Q: What does PBE0-D3(BJ)//ωB97X-D3(BJ) give for the gas-phase negative-ion formation process GeH + e⁻ → H⁻ + Ge (remark: not checked against measurements; an atom's spin-orbit lowering may be too small)?
A: The thermodynamic threshold (T = 0 K) is 2.15 eV.

Task: estimate the r2SCAN+rVV10 result for single Zn adatom on a free-standing pristine 1T-ZrS$_{2}$ monolayer (remark: this method missed its lab check; may not be converged).
Answer: maximum binding energy over all sites, relative to the free atom (positive = bound) 0.33 eV, saddle-point energy for permeation relative to the free atom 2.42 eV, energy change on moving one Zn atom from the bulk to its most stable site 1.36 eV and transition-state energy for passing through the sheet, relative to bulk Zn 4.10 eV

Q: What does r2SCAN with HSE06 band edges give for a B$_{O}$ center in ZrO$_{2}$ [Pca2$_{1}$] (Wyckoff 4a site, coordinated by 4 Zr and 3 O, mean neighbour distance 2.35 Å) (remark: a charge may not be stable; the host's gap may be too narrow)?
A: The (+/3-) level relative to the valence band maximum is 4.19 eV and the (+/3-) level's depth below the conduction band minimum is 1.31 eV.

Q: What does scalar-relativistic r2SCAN give for an isolated neutral N–Kr atom pair (lowest-energy spin-unrestricted solution found)?
A: The number of unpaired electrons (n$_{α}$ − n$_{β}$) at r = 1.1 Å is 1, the number of unpaired electrons (n$_{α}$ − n$_{β}$) at r = 1.2 Å is 1, the number of unpaired electrons (n$_{α}$ − n$_{β}$) at r = 1.3 Å is 1, the number of unpaired electrons (n$_{α}$ − n$_{β}$) at r = 1.4 Å is 1, the number of unpaired electrons (n$_{α}$ − n$_{β}$) at r = 1.5 Å is 1 and the number of unpaired electrons (n$_{α}$ − n$_{β}$) at r = 1.6 Å is 1.

Task: estimate the ωB97M-V//r2SCAN+rVV10 result for the reaction H2O(g) → OH* + H* (dissociative adsorption; OH goes to the Si atom and H to the Ge atom) at the two atoms of one dimer (bare Si and bare Ge) on Si(001)-(2×1) with all other surface sites capped by H (2.36 nm² surface cell) (remark: r2SCAN+rVV10 missed its lab check on barriers).
Answer: E$_{a}$ from the adsorbed state 0.52 eV, saddle-point energy relative to the separated reactants -0.36 eV and backward reaction barrier 2.16 eV

Q: What does LAK on r2SCAN geometries give for an O atom (bonded to 1 In, 1 Ga and 1 Zn; 2.79 Å from the defect) at an O vacancy holding one H (charge -1; as H on metal; the missing O was bonded to 2 In and 1 Ga; nearest metals Zn at 1.5 Å, In at 1.9 Å, Zn at 2.1 Å, Zn at 2.6 Å and Ga at 3.0 Å) in amorphous InGaZnO4 (cooled at 270 K/ps) (remark: such values missed their lab check; a learned potential made the glass; metals trap two of the electrons, and in HSE06 such forms are almost never as stable as charge +1; includes a lasting rearrangement of the glass)?
A: The NQCC C_Q for ¹⁷O is 5.70 MHz.

Task: estimate the r2SCAN+rVV10 result for polar orthorhombic HfO$_{2}$ (space group Pca2_1) with 3.12% of the cations replaced by V and 1.56% of the anions replaced by N (0 GPa, Hf$_{31}$VO$_{63}$N quasirandom supercell, single configuration).
Answer: ⟨ε^S⟩, static relative permittivity 22.2, static dielectric constant along the long a axis at fixed strain 19.6, ε$_{b}$ at fixed strain (static) 23.8 and ε$_{33}$^S (static, polar axis c) 23.2

Task: estimate the r2SCAN meta-GGA result for the fcc Cu(111) / L12 Al3Zr(111) junction (listed from the bottom up, matched at 16:3 surface cells, strained by up to 0.5%, each crystal's close-packed rows turned from the last one's by 30°) (remark: an idealized interface).
Answer: net Bader charge of the lower Cu normalized to interface area -5.3 e/nm² and Q$_{Bader}$/A of the upper Al$_{3}$Zr 5.3 e/nm²